Calculated properties

Calculations on Tl2TeBr6 [Fm-3m] with r2SCAN+rVV10 yield a formation energy of -0.67 eV atom⁻¹.
With r²SCAN, we obtain for ScAl2N3 [Cmc2_1] a formation energy of -1.70 eV atom⁻¹.
With r²SCAN, we obtain for YCu4Sn [F-43m] a formation energy of -0.20 eV atom⁻¹.
Calculations on YMo4C4 [I4/m] (without spin polarization) with r²SCAN yield a formation energy of -0.27 eV atom⁻¹.
With r²SCAN, we obtain for CsNaTe [P4/nmm] a formation energy of -1.24 eV atom⁻¹.
Calculations on GdAgGe [P-62m] with r²SCAN yield a formation energy of -0.67 eV atom⁻¹.
Calculations on Ir2Al3Si [Cm] with r²SCAN yield a formation energy of -0.76 eV atom⁻¹.
Calculations on RhSn2 [Fm-3m] with r²SCAN yield a formation energy of -0.41 eV atom⁻¹.
With r2SCAN+rVV10, we obtain for ZnMnPN3 [Cc] a formation energy of -0.65 eV atom⁻¹.
Calculations on RbNaPdH2 [Cmcm] with r²SCAN yield a formation energy of -0.27 eV atom⁻¹.
Calculations on Zn2NCl [Pna21] with r2SCAN+rVV10 yield a formation energy of -0.68 eV atom⁻¹.
With PBE, we obtain for Na4TaO4Cl [C2/m] a formation energy of -2.08 eV atom⁻¹.
With HSE06, we obtain for zircon-type yttrium phosphate a formation energy of -3.19 eV atom⁻¹.
With r²SCAN, we obtain for LiTcN2 [P6_3/mmc] a formation energy of -0.59 eV atom⁻¹.
Calculations on wurtz-stannite Cu2FeSiS4 with r²SCAN yield a formation energy of -0.57 eV atom⁻¹.
With r2SCAN+U, we obtain for MnF4 [C2] a formation energy of -2.42 eV atom⁻¹. When MnF4 (phase not stated) is measured, the formation enthalpy is -1108 kJ/mol (298 K).
With r²SCAN, we obtain for cadmium sulfate (CdSO4) [P6_222] a formation energy of -1.51 eV atom⁻¹. Experimentally, CdSO4 (Pmn21) has a formation enthalpy of -1.5999 eV/atom (298 K).
With r²SCAN, we obtain for Ag2Se [I41/acd] (no spin) a formation energy of -0.09 eV atom⁻¹. Experimentally, Ag2Se (P212121) has a formation enthalpy of -37.67 kJ/mol.
With r²SCAN, we obtain for VTc2Si [Fm-3m] a formation energy of -0.59 eV atom⁻¹.
With rev-vdW-DF2, we obtain for K2NaGaAs2 [Ibam] a formation energy of -0.54 eV atom⁻¹.
With PBE, we obtain for trisodium phosphate (Na3PO4) [Pmn2_1] a formation energy of -2.17 eV atom⁻¹. Measurements on Na3PO4 (P-421c) find a formation enthalpy of -1925 kJ/mol (298 K).
With r²SCAN, we obtain for Fe2MnGa [Cmcm] a formation energy of -0.10 eV atom⁻¹.
With r²SCAN, we obtain for CaPt(CN)2 [P-3m1] a formation energy of -0.17 eV atom⁻¹.
Calculations on ZrNBr [Pmmn] with HSE06 yield a formation energy of -1.81 eV atom⁻¹.
Calculations on Gd2AgGa3 [P3m1] with r²SCAN yield a formation energy of -0.60 eV atom⁻¹.
Calculations on Na3ScO2(N3)2 [R-3m] with HSE06 yield a formation energy of -0.95 eV atom⁻¹.
With r²SCAN, we obtain for Li3CuS2 [P3m1] a formation energy of -1.09 eV atom⁻¹.
Calculations on Cs2MnCrO4 [C222_1] with PBE yield a formation energy of -1.68 eV atom⁻¹.
Calculations on YNi4Zn [P-6m2] with r²SCAN yield a formation energy of -0.33 eV atom⁻¹.
Calculations on ScIr3B2 [P6/mmm] with r²SCAN yield a formation energy of -0.69 eV atom⁻¹.
Calculations on Ag3FeCl6 [P2_1/c] with r2SCAN+U+rVV10 yield a formation energy of -0.79 eV atom⁻¹.
Calculations on UBN [Cmcm] with PBE yield a formation energy of -1.06 eV atom⁻¹.